CaSc2CO2 [I4/mmm], (100) surface, 5.9 Å film | r2SCAN | workfunction: 2.60 eV
(110) tetragonal TaVC2 surface [P4/mmm], 6.5 Å film | PBEsol | workfunction: 3.83 eV
Tl2O, neutral Tl vacancy in a sheet, 36-atom cell | PBEsol | workfunction: 4.80 eV
(001) α-WSi2 surface, 3.9 Å film | PBEsol | workfunction: 4.52 eV; vs experiment: WSi2 (I4/mmm): work function = 4.62 eV
NiCoS2 [P-3m1], (10-10) surface, 5.8 Å film | LDA | workfunction: 5.58 eV
FeB4 [Pnnm], (010) surface, 10.5 Å film | PBEsol | workfunction: 5.84 eV
(001) monoclinic NiCr2Te4 surface [C2/m], 11.9 Å film | PBE | workfunction: 4.62 eV
FeSi-type RuSi [P213], (001) surface, 11.8 Å film | r2SCAN | workfunction: 4.62 eV
(110) orthorhombic TiWGe2Si2 surface [F222], 8.2 Å film | PBEsol | workfunction: 4.29 eV
FeCo2Ni2, (100) film, about 11 Å thick (on the ordered crystal's own axes), with Mn for the outermost Co | r2SCAN | workfunction: 4.21 eV
CaFeCoP2 [I-4m2], (100) surface, 5.7 Å film | PBE (remark: doubtful) | workfunction: 4.02 eV
rock-salt SnSe [Fm-3m], (110) surface, 19.2 Å film | PBE | workfunction: 4.11 eV; vs experiment: SnSe (Pnma): work function = 3.9 eV